Q: What does DFT (LDA) give for gallium-doped ZrO₂, antipolar orthorhombic phase (Pbca), 6.25% of cation sites doped, 1.56% of oxygen sites vacant as compensation (clamped to the polar phase's (001) plane at 0% biaxial strain, in its own lowest orientation, one quasi-random Zr30Ga2O63 cell) (remark: not checked against measurements)?
A: The energy relative to the polar orthorhombic Pca2_1 film is 3.0 meV per formula unit.

Task: estimate the HSE06 on r2SCAN+rVV10 geometries result for HfO₂ (Pbcn, SG 60) with beryllium at 3.12% of cation sites, charge neutrality being kept by oxygen vacancies at 1.56% of oxygen sites (clamped to the polar phase's (111) plane at +2% biaxial strain, in its own lowest orientation, one quasi-random Hf31BeO63 cell) (remark: not checked against measurements).
Answer: energy relative to the polar orthorhombic Pca2_1 film 7.4 meV per formula unit

Task: estimate the DFT (r2SCAN) result for calcium-doped HfO₂, antipolar orthorhombic phase (Pbca), 6.25% of cation sites doped, 3.12% of oxygen sites vacant as compensation (clamped to the polar phase's (111) plane at -2% biaxial strain, in its own lowest orientation, one quasi-random Hf30Ca2O62 cell) (remark: not checked against measurements).
Answer: energy relative to the polar orthorhombic Pca2_1 film -24.7 meV per formula unit

Q: What does HSE06 on r2SCAN+rVV10 geometries give for P21/c Hf₀.₅Zr₀.₅O₂ with 3.12% of the cations replaced by Sr, charge-balanced by O vacancies at 1.56% site concentration (clamped to the polar phase's (111) plane at +3% biaxial strain, in its own lowest orientation, one quasi-random Zr16Hf15SrO63 cell) (remark: not checked against measurements)?
A: The energy relative to the polar orthorhombic Pca2_1 film is -39.1 meV per formula unit.

Task: estimate the DFT (PBEsol) result for P21/c ZrO₂ with 6.25% of the cations replaced by Ba, charge-balanced by O vacancies at 3.12% site concentration (clamped to the polar phase's (111) plane at 0% biaxial strain, in its own lowest orientation, one quasi-random Zr30Ba2O62 cell) (remark: not checked against measurements; the monoclinic phase is strongly distorted).
Answer: energy relative to the polar orthorhombic Pca2_1 film 42.9 meV per formula unit

Q: What does DFT (r2SCAN) give for (La, Ta) co-doped monoclinic HfO₂ (P21/c) with 6.25% La and 6.25% Ta on the cation sites (clamped to the polar phase's (001) plane at -2% biaxial strain, in its own lowest orientation, one quasi-random Hf28La2Ta2O64 cell) (remark: not checked against measurements)?
A: The energy relative to the polar orthorhombic Pca2_1 film is -30.9 meV per formula unit.

Task: estimate the DFT (r2SCAN) result for antipolar Pbca-Hf₀.₅Zr₀.₅O₂ with 3.12% O-site vacancies that are not charge-compensated (clamped to the polar phase's (111) plane at 0% biaxial strain, in its own lowest orientation, one quasi-random Hf16Zr16O62 cell) (remark: not checked against measurements).
Answer: energy relative to the polar orthorhombic Pca2_1 film -14.5 meV per formula unit

Q: What does HSE06 on r2SCAN+rVV10 geometries give for polar orthorhombic (Pca21) ZrO2 with Y on 12.5% of the cation sites and compensating vacancies on 3.12% of the O sites (clamped to the polar phase's (001) plane at 0% biaxial strain, in its own lowest orientation, one quasi-random Zr28Y4O62 cell) (remark: not checked against measurements; a more distorted form of the stress-free polar phase is lower)?
A: The energy relative to the polar orthorhombic Pca2_1 film is 0.0 meV per formula unit.

Q: What does DFT (r2SCAN) give for P42/nmc-phase Hf₀.₅Zr₀.₅O₂ whose cation sites are 12.5% Sc and whose O sites are 3.12% vacant, the vacancies compensating the dopant (clamped to the polar phase's (001) plane at -2% biaxial strain, in its own lowest orientation, one quasi-random Hf14Zr14Sc4O62 cell) (remark: the same calculation in r2SCAN+rVV10 missed its lab check; the polar phase is strongly distorted; the tetragonal cell has distorted in this method)?
A: The energy relative to the polar orthorhombic Pca2_1 film is -6.4 meV per formula unit.

Q: What does HSE06 on r2SCAN+rVV10 geometries give for antipolar orthorhombic (Pbca) ZrO2 with uncompensated vacancies on 1.56% of the O sites (clamped to the polar phase's (111) plane at 0% biaxial strain, in its own lowest orientation, Zr32O63 cell) (remark: not checked against measurements)?
A: The energy relative to the polar orthorhombic Pca2_1 film is -8.0 meV per formula unit.

Task: estimate the DFT (LDA) result for tetragonal (P42/nmc) HfO2 with Gd on 6.25% of the cation sites and compensating vacancies on 1.56% of the O sites (clamped to the polar phase's (111) plane at -2% biaxial strain, in its own lowest orientation, one quasi-random Hf30Gd2O63 cell) (remark: the same calculation in r2SCAN+rVV10 missed its lab check; the tetragonal cell is distorted, and is tetragonal only on average).
Answer: energy relative to the polar orthorhombic Pca2_1 film -1.5 meV per formula unit

Q: What does HSE06 on r2SCAN+rVV10 geometries give for Al- and Ta-codoped o-HfO₂ (Pca2₁), Al at 6.25% and Ta at 6.25% of the cation sublattice (clamped to the polar phase's (001) plane at 0% biaxial strain, in its own lowest orientation, one quasi-random Hf28Al2Ta2O64 cell) (remark: not checked against measurements)?
A: The energy relative to the polar orthorhombic Pca2_1 film is -0.1 meV per formula unit.

Task: estimate the DFT (PBEsol) result for antipolar orthorhombic (Pbca) Hf0.5Zr0.5O2 with Ba on 3.12% of the cation sites and compensating vacancies on 1.56% of the O sites (clamped to the polar phase's (001) plane at +1% biaxial strain, in its own lowest orientation, one quasi-random Zr16Hf15BaO63 cell) (remark: not checked against measurements).
Answer: energy relative to the polar orthorhombic Pca2_1 film -19.0 meV per formula unit

Q: What does DFT (r2SCAN) give for polar orthorhombic (Pca21) ZrO₂ with In on 6.25% of the cation sites and compensating vacancies on 1.56% of the O sites (clamped to the polar phase's (111) plane at 0% biaxial strain, in its own lowest orientation, one quasi-random Zr30In2O63 cell) (remark: not checked against measurements)?
A: The energy relative to the polar orthorhombic Pca2_1 film is 0.0 meV per formula unit.

Task: estimate the HSE06 on r2SCAN+rVV10 geometries result for aluminum-doped HfO₂, antipolar orthorhombic phase (Pbca), 12.5% of cation sites doped, 3.12% of oxygen sites vacant as compensation (clamped to the polar phase's (001) plane at 0% biaxial strain, in its own lowest orientation, one quasi-random Hf28Al4O62 cell) (remark: not checked against measurements; a more distorted form of the stress-free polar phase is lower).
Answer: energy relative to the polar orthorhombic Pca2_1 film 17.5 meV per formula unit

Q: What does DFT (PBEsol) give for (La, Nb) co-doped monoclinic HfO₂ (P21/c) with 6.25% La and 6.25% Nb on the cation sites (clamped to the polar phase's (001) plane at 0% biaxial strain, in its own lowest orientation, one quasi-random Hf28La2Nb2O64 cell) (remark: not checked against measurements)?
A: The energy relative to the polar orthorhombic Pca2_1 film is -33.7 meV per formula unit.

Task: estimate the DFT (PBEsol) result for P21/c Hf₀.₅Zr₀.₅O₂ with 6.25% of the cations replaced by Sr, charge-balanced by O vacancies at 3.12% site concentration (clamped to the polar phase's (001) plane at +2% biaxial strain, in its own lowest orientation, one quasi-random Hf15Zr15Sr2O62 cell) (remark: not checked against measurements).
Answer: energy relative to the polar orthorhombic Pca2_1 film -53.3 meV per formula unit

Task: estimate the HSE06 on r2SCAN+rVV10 geometries result for t-phase Hf₀.₅Zr₀.₅O₂ (space group P42/nmc) with 12.5 cation% Ce (clamped to the polar phase's (111) plane at -2% biaxial strain, in its own lowest orientation, one quasi-random Hf14Zr14Ce4O64 cell) (remark: the same calculation in r2SCAN+rVV10 missed its lab check; the tetragonal cell is distorted, and is tetragonal only on average).
Answer: energy relative to the polar orthorhombic Pca2_1 film 7.0 meV per formula unit

Task: estimate the DFT (PBEsol) result for P42/nmc-phase HfO₂ whose cation sites are 12.5% Y and whose O sites are 3.12% vacant, the vacancies compensating the dopant (clamped to the polar phase's (001) plane at -2% biaxial strain, in its own lowest orientation, one quasi-random Hf28Y4O62 cell) (remark: the same calculation in r2SCAN+rVV10 missed its lab check; the tetragonal cell is distorted, and is tetragonal only on average).
Answer: energy relative to the polar orthorhombic Pca2_1 film -13.7 meV per formula unit

Task: estimate the DFT (r2SCAN) result for non-polar orthorhombic (Pbcn) HfO2 with Y on 6.25% of the cation sites and compensating vacancies on 1.56% of the O sites (clamped to the polar phase's (001) plane at -3% biaxial strain, in its own lowest orientation, one quasi-random Hf30Y2O63 cell) (remark: not checked against measurements).
Answer: energy relative to the polar orthorhombic Pca2_1 film -15.0 meV per formula unit

Q: What does DFT (r2SCAN) give for P42/nmc HfO₂ containing 3.12% uncompensated V_O per O site (clamped to the polar phase's (111) plane at +2% biaxial strain, in its own lowest orientation, Hf32O62 cell) (remark: the same calculation in r2SCAN+rVV10 missed its lab check; the tetragonal cell is distorted, and is tetragonal only on average)?
A: The energy relative to the polar orthorhombic Pca2_1 film is 43.4 meV per formula unit.

Q: What does DFT (r2SCAN) give for (Y, Nb) co-doped monoclinic ZrO₂ (P21/c) with 6.25% Y and 6.25% Nb on the cation sites (clamped to the polar phase's (001) plane at +2% biaxial strain, in its own lowest orientation, one quasi-random Zr28Y2Nb2O64 cell) (remark: not checked against measurements)?
A: The energy relative to the polar orthorhombic Pca2_1 film is -72.3 meV per formula unit.

Task: estimate the r2SCAN+rVV10 result for antipolar orthorhombic (Pbca) ZrO2 with Sr on 6.25% of the cation sites and compensating vacancies on 3.12% of the O sites (clamped to the polar phase's (001) plane at -2% biaxial strain, in its own lowest orientation, one quasi-random Zr30Sr2O62 cell) (remark: not checked against measurements).
Answer: energy relative to the polar orthorhombic Pca2_1 film -52.0 meV per formula unit

Task: estimate the DFT (PBEsol) result for antipolar orthorhombic Pbca ZrO₂ with a tin cation fraction of 6.25% (clamped to the polar phase's (001) plane at +2% biaxial strain, in its own lowest orientation, one quasi-random Zr30Sn2O64 cell) (remark: not checked against measurements).
Answer: energy relative to the polar orthorhombic Pca2_1 film -10.2 meV per formula unit

Task: estimate the DFT (r2SCAN) result for P42/nmc Hf₀.₅Zr₀.₅O₂ containing 1.56% uncompensated V_O per O site (clamped to the polar phase's (111) plane at 0% biaxial strain, in its own lowest orientation, one quasi-random Hf16Zr16O63 cell) (remark: the same calculation in r2SCAN+rVV10 missed its lab check).
Answer: energy relative to the polar orthorhombic Pca2_1 film 54.3 meV per formula unit

Task: estimate the r2SCAN+rVV10 result for antipolar orthorhombic (Pbca) ZrO₂ co-doped with 6.25 cat.% La and 6.25 cat.% Nb (clamped to the polar phase's (001) plane at -2% biaxial strain, in its own lowest orientation, one quasi-random Zr28La2Nb2O64 cell) (remark: not checked against measurements).
Answer: energy relative to the polar orthorhombic Pca2_1 film -39.9 meV per formula unit

Task: estimate the DFT (PBEsol) result for non-polar o-HfO₂ (Pbcn) with 1.56% of the O sites empty and no compensating dopant (clamped to the polar phase's (001) plane at 0% biaxial strain, in its own lowest orientation, Hf32O63 cell) (remark: not checked against measurements).
Answer: energy relative to the polar orthorhombic Pca2_1 film 95.0 meV per formula unit

Task: estimate the DFT (r2SCAN) result for polar orthorhombic (Pca21) HfO₂ with Sc on 6.25% of the cation sites and compensating vacancies on 1.56% of the O sites (clamped to the polar phase's (111) plane at +1% biaxial strain, in its own lowest orientation, one quasi-random Hf30Sc2O63 cell) (remark: not checked against measurements).
Answer: energy relative to the polar orthorhombic Pca2_1 film 0.0 meV per formula unit

Q: What does DFT (PBEsol) give for antipolar orthorhombic (Pbca) HfO2 with Mg on 6.25% of the cation sites and compensating vacancies on 3.12% of the O sites (clamped to the polar phase's (111) plane at -2% biaxial strain, in its own lowest orientation, one quasi-random Hf30Mg2O62 cell) (remark: not checked against measurements)?
A: The energy relative to the polar orthorhombic Pca2_1 film is -23.6 meV per formula unit.

Task: estimate the r2SCAN+rVV10 result for polar orthorhombic (Pca21) Hf₀.₅Zr₀.₅O₂ with Y on 12.5% of the cation sites and compensating vacancies on 3.12% of the O sites (clamped to the polar phase's (111) plane at -2% biaxial strain, in its own lowest orientation, one quasi-random Hf14Zr14Y4O62 cell) (remark: not checked against measurements).
Answer: energy relative to the polar orthorhombic Pca2_1 film -0.2 meV per formula unit

Q: What does DFT (r2SCAN) give for tetragonal (P42/nmc) ZrO2 with Nd on 6.25% of the cation sites and compensating vacancies on 1.56% of the O sites (clamped to the polar phase's (111) plane at -2% biaxial strain, in its own lowest orientation, one quasi-random Zr30Nd2O63 cell) (remark: the same calculation in r2SCAN+rVV10 missed its lab check)?
A: The energy relative to the polar orthorhombic Pca2_1 film is -8.4 meV per formula unit.

Q: What does HSE06 on r2SCAN+rVV10 geometries give for ZrO₂ in the tetragonal P42/nmc phase (clamped to the polar phase's (011) plane at -2% biaxial strain, in its own lowest orientation) (remark: the same calculation in r2SCAN+rVV10 missed its lab check)?
A: The energy relative to the polar orthorhombic Pca2_1 film is 15.3 meV per formula unit.